Computed values

crystal	symmetry	system	method	remark	A<sub>iso</sub>(¹⁷⁷Hf) [MHz]	¹⁷⁷Hf anisotropic hyperfine parameter b (A∥ = a + 2b) [MHz]
monoclinic HfO<sub>2</sub>	P2<sub>1</sub>/c, #14	W<sub>Hf</sub>-O<sub>i</sub> complex, charge +1, spin 1/2, about C1 symmetry, nucleus: Hf with 7 O at 2.05 to 2.27 Å, 3.05 Å from the atom with the most spin	DD-PBE0 on HSE06 geometries	this charge is never the stable one; the isotropic part lacks core polarization	-10.4	-0.35